DFT results

According to r2SCAN+rVV10, the reaction Te-O + NH3 → Te-NH2 + H-O of one molecule with one Te-O bond in a-TeO2 (single representative site in the absence of the molecule, bond length 1.99 Å, bond angle 123° at O, nearest neighbors 4 O for the attacked Te and 2 Te for the leaving O) (remark: a learned potential made the glass) has a net Bader charge of the tellurium atom under attack of 2.26 e and a QTAIM charge of the leaving O atom of -1.19 e.